DFT results

When antimony substituting for arsenic (Sb_{As}) (site 3 of 7) in Al2As7GaIn4 (Cm) (substituted fraction x = 1/21) is calculated with r2SCAN meta-GGA, the ΔE_sub is 0.57 eV.